First-principles data

SiH2I2 adsorbed on the CO-precovered Si-terminated NiSi2(111) surface (7.8 CO/nm²), 1.15 nm² cell
functional: RPBE//rev-vdW-DF2
remark: the same calculation in rev-vdW-DF2 missed its lab check on clean surfaces; the surface itself rearranges; the layer rearranges into a lower form than its reference; the layer has a lower arrangement that the search missed; the layer is metastable
adsorption energy E_ads (negative = bound): 0.31 eV
change in E_ads with respect to the pristine surface (positive = less strongly bound): 0.06 eV

CH3N(CH3)CH2CHCH2 adspecies on the Al termination of Ni2Al3(10-11)
functional: r2SCAN+rVV10//rev-vdW-DF2
remark: the same calculation in rev-vdW-DF2 missed its lab check
adsorption energy E_ads (negative = bound): -2.83 eV
formation energy relative to CH4(g), NH3(g) and H2(g): 3.18 eV

IrF6 on Al/Ir-terminated IrAl(110) with 2.9 preadsorbed CH3CH(CH2)CH3 per nm², 1.02 nm² cell
functional: rev-vdW-DF2
remark: this method missed its lab check on clean surfaces
adsorption energy E_ads (negative = bound): -5.29 eV

I adatom on PF3-precovered, Si-terminated CoSi2(111) (1.8 PF3 per nm²), 1.12 nm² cell
functional: r2SCAN+rVV10//rev-vdW-DF2
remark: the same calculation in rev-vdW-DF2 missed its lab check on clean surfaces
adsorption energy E_ads (negative = bound): -2.59 eV
change in E_ads with respect to the pristine surface (positive = less strongly bound): 0.05 eV

MeCp-precovered Ir(211) (1.6 ligands/nm²) with adsorbed O3, 1.82 nm² cell
functional: r2SCAN+rVV10//rev-vdW-DF2
remark: the same calculation in rev-vdW-DF2 missed its lab check on clean surfaces; includes a transfer of charge that depends on the cell, and is probably overstated; an adsorbed state may be short-lived; only a state on top of the layer, and a chemisorbed one may have been missed; it may split as it lands
adsorption energy E_ads (negative = bound): -0.96 eV

(CH3)3SiCl adsorbed on bare Ru(10-10), coverage 1.09 per nm², intact
functional: rev-vdW-DF2
remark: the same calculation in r2SCAN+rVV10 missed its lab check; at best metastable, as a reacted form is lower in r2SCAN+rVV10
adsorption energy (negative if bound): -0.92 eV

GaMe3 adsorbed on diamond(111), with one H on each top C atom, coverage 1.14 per nm², intact
functional: HSE06-D3//r2SCAN+rVV10
remark: not checked against measurements
adsorption energy (negative if bound): -0.49 eV

hexafluoroacetylacetone (enol) adsorbed on α-cristobalite SiO2(101) with 4.9 F per nm², coverage 0.61 per nm², intact
functional: r2SCAN+rVV10
remark: not checked against measurements
adsorption energy (negative if bound): -0.56 eV

atomic N adsorbed on GaN(10-10), with one OH on each top Ga and one H on each top N, coverage 1.01 per nm²
functional: RPBE-D3//r2SCAN+rVV10
remark: not checked against measurements; at best metastable, as a reacted form is lower in r2SCAN+rVV10; a bond of the surface opens
adsorption energy (negative if bound): -1.16 eV
adsorption energy relative to ½ N2: 3.90 eV

Ru(EtCp)2 adsorbed on bare TiN(111), ending in Ti, coverage 0.68 per nm², intact
functional: r2SCAN+rVV10
remark: this method missed its lab check; the program warned about an electronic state; partly dissociated, with a bond stretched by over 18%; may include a change of the slab's magnetic state; the slab's magnetism is unchecked; the slab's magnetism is probably much exaggerated; at best metastable, as a reacted form is lower in r2SCAN+rVV10
adsorption energy (negative if bound): -5.80 eV

Al(CH3)3 adsorbed on Al-terminated θ-CuAl2(001) precovered with 2.2 Me-amd per nm², 1.83 nm² cell, Me-amd: N,N'-dimethylacetamidinate
functional: r2SCAN+rVV10//rev-vdW-DF2
remark: the same calculation in rev-vdW-DF2 missed its lab check on clean surfaces; the layer has a lower arrangement that the search missed
adsorption energy E_ads (negative = bound): -1.25 eV

Ru(acac)2(CO)2 adsorbed on Al-terminated RuAl(100) precovered with 1.9 acac per nm², 1.61 nm² cell, acac: acetylacetonate
functional: RPBE//rev-vdW-DF2
remark: the same calculation in rev-vdW-DF2 missed its lab check on clean surfaces; an adsorbed state may be short-lived
adsorption energy E_ads (negative = bound): -0.25 eV

MgCp2 adsorbed on bare monoclinic HfO2(-111), coverage 0.76 per nm², intact
functional: rev-vdW-DF2//r2SCAN+rVV10
remark: not checked against measurements; partly dissociated, with a bond stretched by over 18%
adsorption energy (negative if bound): -2.11 eV

adsorbed I atom on CH2CHCH2-precovered Rh(111), CH2CHCH2 precoverage 3.0 × 10¹⁴ cm⁻², 1.01 nm² cell
functional: RPBE//rev-vdW-DF2
remark: the same calculation in rev-vdW-DF2 missed its lab check on clean surfaces
adsorption energy E_ads (negative = bound): -2.26 eV
change in E_ads with respect to the pristine surface (positive = less strongly bound): 0.39 eV

Mo(PF3)6 adsorbed on (112)-oriented, Si-terminated tetragonal MoSi2 after prior adsorption of 2.4 Cl atoms/nm², 1.65 nm² cell
functional: r2SCAN+rVV10//rev-vdW-DF2
remark: the same calculation in rev-vdW-DF2 missed its lab check on clean surfaces
adsorption energy E_ads (negative = bound): -0.74 eV
change in E_ads with respect to the pristine surface (positive = less strongly bound): -0.10 eV

SiH3(NMe2) adsorbed on bare tetragonal SrTiO3(001), SrO-ended, coverage 0.83 per nm², intact
functional: rev-vdW-DF2//r2SCAN+rVV10
remark: not checked against measurements; the real surface's reconstruction is left out
adsorption energy (negative if bound): -1.82 eV

Ti(N(CH3)2)2Cl2 adsorbed on Al-terminated γ-TiAl(110) precovered with 3.7 N(CH3)2 per nm², 1.37 nm² cell
functional: rev-vdW-DF2
remark: this method missed its lab check on clean surfaces
adsorption energy E_ads (negative = bound): -0.59 eV

CH3 adsorbed on (112)-oriented, Si-terminated tetragonal WSi2 after prior adsorption of 12.9 O atoms/nm², 1.24 nm² cell
functional: rev-vdW-DF2
remark: this method missed its lab check on clean surfaces; the surface itself rearranges; may include a further rebuilding of the surface
adsorption energy E_ads (negative = bound): -2.53 eV
change in E_ads with respect to the pristine surface (positive = less strongly bound): 0.36 eV

SiH2(NEt2)2 adsorbed on Si(111), with one Cl on each top Si atom, coverage 0.65 per nm², intact
functional: HSE06-D3//r2SCAN+rVV10
remark: not checked against measurements; the gap nearly closes, so it's sensitive to the cell and method
adsorption energy (negative if bound): -0.60 eV

EtOH adsorbed on fluorinated wurtzite ZnO(0001), with 5.6 bridging F per nm², coverage 0.92 per nm², intact
functional: rev-vdW-DF2//r2SCAN+rVV10
remark: not checked against measurements; the slab has an unscreened polarization field; a bond of the surface opens
adsorption energy (negative if bound): -1.24 eV

SiMe3(NHSiMe3) adsorbed on fluorinated rutile TiO2(110), with 5.2 terminal F and 5.2 bridging F per nm², coverage 0.87 per nm², intact
functional: RPBE-D3//r2SCAN+rVV10
remark: not checked against measurements; the gap nearly closes, so it's sensitive to the cell and method; depends on the slab's thickness; the surface is metastable, as it has a lower form; at best metastable, as a reacted form is lower in r2SCAN+rVV10
adsorption energy (negative if bound): -0.84 eV

Al(CH3)2Cl adsorbed on the mixed aluminum/rhodium-terminated (110) face of RhAl already carrying 15.8 aluminum adatoms per square nanometer, 1.01 nm² cell
functional: r2SCAN+rVV10//rev-vdW-DF2
remark: the same calculation in rev-vdW-DF2 missed its lab check on clean surfaces
adsorption energy E_ads (negative = bound): -1.31 eV
change in E_ads with respect to the pristine surface (positive = less strongly bound): 0.55 eV

CH3 adsorbed on the mixed aluminum/cobalt-terminated (110) face of CoAl already carrying 14.3 aluminum adatoms per square nanometer, 0.91 nm² cell
functional: RPBE//rev-vdW-DF2
remark: the same calculation in rev-vdW-DF2 missed its lab check on clean surfaces
adsorption energy E_ads (negative = bound): -2.54 eV
change in E_ads with respect to the pristine surface (positive = less strongly bound): -0.85 eV

ZnEt2 adsorbed on β-Si3N4(0001) with 6.0 Cl and 6.0 NH per nm², coverage 0.67 per nm², intact
functional: HSE06-D3//r2SCAN+rVV10
remark: not checked against measurements; at best metastable, as a reacted form is lower in r2SCAN+rVV10
adsorption energy (negative if bound): -0.48 eV